| formula | symmetry | system | theory | result |
|---|---|---|---|---|
| Sn3Se4Te2 | P-3m1 | uniaxial [11-20] strain of -1.6% | r2SCAN+D3(BJ) | lowest zone-center optical phonon frequency (negative if imaginary) 16.38 cm-1 |
| Ga3AlSbP3 | Pm | - | PBEsol | lowest zone-center optical phonon frequency (negative if imaginary) 33.53 cm-1 |
| CdInAlTe4 | I-4 | - | PET-MAD-S 1.6 (machine-learned potential) | lowest zone-center optical phonon frequency (negative if imaginary) 51.85 cm-1 |
| Ba2Bi3 | Immm | - | PBEsol | lowest zone-center optical phonon frequency (negative if imaginary) 36.57 cm-1 |
| HfRuSn | F-43m | - | PBEsol | lowest zone-center optical phonon frequency (negative if imaginary) 145.9 cm-1 |
| MnRh2Al3 | P4/mmm | - | HSE06 | lowest zone-center optical phonon frequency (negative if imaginary) 111.4 cm-1 |
| AgCuIn | I4mm | biaxial ε∥ = -1.5%, (100) plane | r2SCAN | lowest zone-center optical phonon frequency (negative if imaginary) 102.7 cm-1 |
| Mg4CuGa | I422 | - | PBEsol | lowest zone-center optical phonon frequency (negative if imaginary) 119.8 cm-1; 300 K lattice-scattering resistivity in the basal plane 9.044 μΩ cm; phonon-limited resistivity along the c axis at 300 K 8.867 μΩ cm; electron-phonon coupling strength λ 0.353; 300 K electron mean free path 12.87 nm |
| TiAuAl | P-6m2 | - | r2SCAN | lowest zone-center optical phonon frequency (negative if imaginary) 99.06 cm-1; 300 K lattice-scattering resistivity in the basal plane 50.85 μΩ cm; phonon-limited resistivity along the c axis at 300 K 21.62 μΩ cm; electron-phonon coupling strength λ 0.423; 300 K electron mean free path 4.242 nm |
| Al4TeSeS2 | R3m | - | rVV10 | lowest zone-center optical phonon frequency (negative if imaginary) 21.71 cm-1 |
| ZnInAlS4 | I-4 | -3% biaxial strain in the (100) plane | r2SCAN | lowest zone-center optical phonon frequency (negative if imaginary) 91.88 cm-1; average high-frequency dielectric constant 5.205; mean long-wavelength refractive index 2.281 |
| CaRu2P2 | I4/mmm | - | PET-OMat-S (machine-learned potential) | lowest zone-center optical phonon frequency (negative if imaginary) 153.9 cm-1 |